First-principles data

According to WC, the (001) surface of WGe2 (I4/mmm) (4.1 Å film) has a density of states within about 0.2 eV of the Fermi energy of 1.251 states/eV per atom. According to DFT-PBEsol, nitrogen-site oxygen (site 4 of 8) in Ge3Si3N8 (Pm, #6) (1 in 16) has an a-axis length of 7.874 Å, a b-axis length of 2.994 Å, a c-axis length of 7.909 Å, an average nearest-neighbor distance at the 3-coordinate dopant site of 1.899 Å and a relative change in mean atomic volume of 1.390 %.